Calculated properties

r2SCAN predicts that an In atom (neighbours O at 2.09, 2.19, 2.21, 2.32, 2.34 and 2.37 Å; nearest metal Ga at 3.02 Å; 4.75 Å from the defect) at an O vacancy holding one H (charge 0; as H on metal; the missing O was bonded to 2 In, 1 Ga and 1 Zn; nearest metals In at 1.9 Å, In at 2.5 Å, Zn at 2.6 Å, Ga at 2.9 Å and Zn at 3.4 Å) in a-InGaZnO4 at a low density of 4.75 g/cm³ (remark: a learned potential made the glass; it may ionize in a larger cell; this form is never the stable one in HSE06) has a s-like net spin within the atom's PAW radius of 0.006 electrons, a p-orbital spin population in the atom's PAW sphere of 0.001 electrons and a d component of the site-projected spin magnetisation (PAW sphere) of 0.000 electrons.